Computed values

ZrRuAg2 (I4/mmm, no. 139) by PBEsol+DMFT -> largest long-lived d-shell local moment in the paramagnetic state 0.112 Bohr magnetons, max. instantaneous d moment 1.456 Bohr magnetons, mass enhancement factor 1.114
Ni3InN (Pm-3m) by r²SCAN -> V/N 11.3 Å³ per atom
TiOs2Si (Fm-3m, no. 225) by HISS (remark: doubtful) -> computed min. direct gap 1.746 eV
FeCo3B2 (Fmm2, no. 42) by GGA-PBEsol -> Poisson's ratio (Voigt–Reuss–Hill average) 0.323, isotropic aggregate V_P 7.117 km/s, aggregate shear-wave velocity V_S 3.640 km/s, θ_D^el 595.3 K
ordered Zr0.5Hf1.5Ta (P4/mmm, no. 123) by r²SCAN -> density of states within about 0.2 eV of the Fermi energy 1.664 states/eV per atom, directionally averaged bare plasma frequency 5.703 eV, bare in-plane plasma frequency ω_p,ab 6.484 eV, intraband plasma energy for polarisation parallel to the c axis 3.672 eV, orientation-averaged ρλ product 6.299 10⁻¹⁶ Ω m², basal-plane ρλ 4.830 10⁻¹⁶ Ω m²
LiAgCdSiSe3Te (P1, no. 1) by HISS+SOC -> V/N 26.0 Å³ per atom
BeMg3SeS3 (Cm, no. 8) by HSE -> computed bandgap 3.94 eV
SnPb5S6 (P-31m, no. 162) by r²SCAN (remark: without LO-TO splitting) -> top zone-centre optical mode 241 cm^-1
B4 MgSe, ε_[1-100] = +0.75%, uniaxial by DFT-LDA -> energy difference ΔE with respect to the unstrained lattice 0.163 meV per atom, longitudinal stress in uniaxial tension (+) or compression (−) 0.323 GPa
Sr6Bi3IBr2 (C2/m), +1.5% biaxial strain in the (001) plane by MACE-MPA-0 (machine-learned potential) -> V/N 41.1 Å³ per atom
Sn2S2SeTe (P3m1, no. 156), ε_[1-100] = +0.5%, uniaxial by LDA (VWN) -> density of states within about 0.2 eV of the Fermi energy 0.232 states/eV per atom
ZrNi6Al (P4/mmm, no. 123), biaxially strained by +3% in the (110) plane by r²SCAN -> ε_⊥ (normal to the (110) plane) -2.138 %
Mo2PtCu (Pmm2) by EAM (force field) -> B_0 128 GPa
BaSrMg4As4 (C2/m, no. 12) by DFT-LDA -> E_form -0.99 eV/atom
NaIBr2 (R-3m, no. 166) by r²SCAN -> E_form -1.06 eV/atom
ordered AlP0.8Sb0.2 (I-4, no. 82) by HISS (remark: doubtful) -> effective mass of electrons 0.31 mₑ